optB86b-vdW predicts that AA-stacked bilayer WS2 (parallel, AbA AbA) (at -1% biaxial strain, sites lettered from the bottom, anions in capitals) (remark: not checked against measurements; sensitive to the choice of valence shells) has an energy relative to AbA BcB stacking of 63.39 meV per unit cell and an interlayer spacing between the facing atomic planes of 3.652 Å. r²SCAN+rVV10 predicts that a parallel bilayer of H-MoTe2 with its upper layer shifted 5/12 of the cell's long diagonal from AbA AbA stacking (at -1% biaxial strain, sites lettered from the bottom, anions in capitals, AbA BcB is at 1/3) (remark: not checked against measurements) has an energy relative to AbA BcB stacking of 9.91 meV per unit cell, an interlayer spacing between the facing atomic planes of 3.669 Å and an electrostatic potential step (vacuum above minus below) of -29.8 mV. r²SCAN+rVV10 gives a bilayer of H-MoSTe (S-Mo-Te from the bottom) on WSe2 with its upper layer shifted 1/6 of the cell's long diagonal from AbA AbA stacking (sites lettered from the bottom, anions in capitals, strained to a common lattice, AbA BcB is at 1/3) (remark: not checked against measurements) an energy relative to AbA BcB stacking of 52.87 meV per unit cell, an interlayer spacing between the facing atomic planes of 3.497 Å and an electrostatic potential step (vacuum above minus below) of 1418.0 mV. RPA@PBEsol on r²SCAN+rVV10 geometries predicts that a bilayer of MoSSe (S-Mo-Se from the bottom) on MoSe2 in AbA CaC stacking (sites lettered from the bottom, anions in capitals, strained to a common lattice) (remark: not checked against measurements; sensitive to the layer spacing, which this method didn't relax) has an energy relative to AbA BcB stacking of 6.63 meV per unit cell. r²SCAN+rVV10 predicts that a bilayer of MoSSe (S-Mo-Se from the bottom) on WSe2 midway between AbA BcB and AbA CaC stacking (sites lettered from the bottom, anions in capitals, strained to a common lattice) (remark: not checked against measurements) has an energy relative to AbA BcB stacking of 18.81 meV per unit cell, an interlayer spacing between the facing atomic planes of 3.269 Å and an electrostatic potential step (vacuum above minus below) of 623.3 mV. LDA gives AA-stacked bilayer MoSe2 (parallel, AbA AbA) (at -1% biaxial strain, sites lettered from the bottom, anions in capitals) (remark: not checked against measurements) an energy relative to AbA BcB stacking of 70.61 meV per unit cell and an interlayer spacing between the facing atomic planes of 3.810 Å. LDA gives a bilayer of WSSe (S-W-Se from the bottom) on MoSSe (Se-Mo-S from the bottom) in AbA AbA stacking (sites lettered from the bottom, anions in capitals, strained to a common lattice) (remark: not checked against measurements) an energy relative to AbA BcB stacking of 72.93 meV per unit cell, an interlayer spacing between the facing atomic planes of 3.642 Å and an electrostatic potential step (vacuum above minus below) of -2.6 mV. HSE06-D3(BJ) on r²SCAN+rVV10 geometries predicts that a parallel bilayer of WSe2 in AbA AbA stacking (at +2% biaxial strain, sites lettered from the bottom, anions in capitals) (remark: not checked against measurements; sensitive to the layer spacing, which this method didn't relax) has an energy relative to AbA BcB stacking of 146.17 meV per unit cell. RPA@PBEsol on r²SCAN+rVV10 geometries predicts that a parallel bilayer of H-WTe2 on H-MoTe2 in AbA CaC stacking (sites lettered from the bottom, anions in capitals, strained to a common lattice) (remark: not checked against measurements; sensitive to the layer spacing, which this method didn't relax) has an energy relative to AbA BcB stacking of -2.48 meV per unit cell. r²SCAN+rVV10 predicts that a bilayer of WSSe (S-W-Se from the bottom) on WSe2 with its upper layer shifted 5/12 of the cell's long diagonal from AbA AbA stacking (sites lettered from the bottom, anions in capitals, strained to a common lattice, AbA BcB is at 1/3) (remark: not checked against measurements) has an energy relative to AbA BcB stacking of 9.57 meV per unit cell, an interlayer spacing between the facing atomic planes of 3.230 Å and an electrostatic potential step (vacuum above minus below) of 607.7 mV. optB86b-vdW predicts that a bilayer of MoSSe (S-Mo-Se from the bottom) in AbA AbA stacking (sites lettered from the bottom, anions in capitals) (remark: not checked against measurements; sensitive to the choice of valence shells) has an energy relative to AbA BcB stacking of 75.29 meV per unit cell and an interlayer spacing between the facing atomic planes of 3.708 Å. r²SCAN+rVV10 predicts that R-stacked bilayer MoS2 halfway between the AbA BcB and AbA CaC stackings (sites lettered from the bottom, anions in capitals) (remark: not checked against measurements) has an energy relative to AbA BcB stacking of 14.51 meV per unit cell and an interlayer spacing between the facing atomic planes of 3.219 Å.